Calculated properties

| crystal | symmetry | functional | density [g/cm³] | energy above competing phases [meV/atom] | cohesive energy [eV/atom] |
|---|---|---|---|---|---|
| monoclinic TlCuMnS₂ | Cc | DFT (r2SCAN) | 5.86 | 43 | 3.66 |